zinc-blende gallium arsenide, Ga_{As}–N_{As}, charge +1, spin 1/2, about C1 symmetry, nucleus: As with 4 Ga at 2.44 to 2.54 Å, 3.83 Å from the atom with the most spin
functional: HSE
remark: the isotropic part lacks core polarization; in a test radical the isotropic part was over 25% off the all-electron value
⁷⁵As isotropic hyperfine coupling constant a_iso: 46.7 MHz
⁷⁵As anisotropic HFCC (A∥ − A_iso)/2: 20.1 MHz